| compound | space group | system | functional | density of states within about 0.4 eV of the Fermi energy [states/eV per atom] |
|---|---|---|---|---|
| FeB-type hafnium monosilicide | - | - | r²SCAN | 0.253 |
| Ru$_2$Al$_3$ | I4/mmm | - | GGA-PBEsol | 0.327 |
| WMoN2 | P3m1 | neutral C interstitial, 36-atom cell | rev-vdW-DF2 | 0.495 |
| PbGeCSi | R3m | neutral Si vacancy defect (Vac$_{Si}$), 28-atom supercell | AM05 | 0.289 |
| WSiC$_2$ | P3m1 | neutral C vacancy defect (Vac$_{C}$) (next to 1 Si and 3 W), 36-atom supercell | MS2 | 0.281 |
| NbWSe4 | P-6m2 | neutral Se vacancy (next to 3 W), 24-atom cell | rev-vdW-DF2 | 0.476 |
| hexagonal diamond Sn | P63/mmc | Sb substituting for Sn, 1 in 36 | GGA-PBEsol | 0.248 |
| HfTa$_3$C$_4$ | R$\bar{3}$m | +3% biaxial strain in the (111) plane | GGA-PBEsol | 0.323 |